* 4H-silicon carbide, defect pair of C-site Cl and Si-site vanadium, 4H polytype, charge +3, spin 1/2, on the quasi-cubic site of C and the quasi-cubic site of Si, about Cs symmetry, nucleus: C with 4 Si at 1.94 to 2.01 Å and 1 V at 2.22 Å, 2.22 Å from the atom with the most spin: r2SCAN on HSE06 geometries (remark: in a test radical the isotropic part was over 25% off the all-electron value) isotropic ¹³C hyperfine coupling constant -1.18 MHz, dipolar ¹³C hyperfine coupling constant T (A∥ = a_iso + 2T) 2.63 MHz
* cubic diamond (carbon), Mg_C–Sn_C center, charge -1, spin 1/2, about C1 symmetry, nucleus: C with 4 C at 1.45 to 1.65 Å and 1 Mg at 1.84 Å, 3.07 Å from the atom with the most spin: PBEsol on HSE06 geometries isotropic ¹³C hyperfine coupling constant -9.69 MHz, dipolar ¹³C hyperfine coupling constant T (A∥ = a_iso + 2T) 1.67 MHz, local spin population from Voronoi analysis 0.015 electrons